Computed values

r²SCAN gives Cs2RhCl2F4 (space group No. 139) an electron effective mass along c of 39 mₑ.

r²SCAN gives Rh2O3 (space group Pbca) a b-axis electron effective mass of 0.94 mₑ, a me* along a of 1.8 mₑ and an electron effective mass along c of 4.5 mₑ.

r²SCAN+U gives NbVMoO6 (space group No. 15) an electron effective mass along an axis tilted 10 degrees from [101] of 0.57 mₑ, an electron effective mass along an axis tilted 21 degrees from [10−1] of 1.6 mₑ and a b-axis electron effective mass of 3.0 mₑ.

r²SCAN+rVV10 predicts that K2LiBi (space group No. 63) has a me* along a of 0.15 mₑ, an electron effective mass along c of 0.15 mₑ and a b-axis electron effective mass of 0.16 mₑ.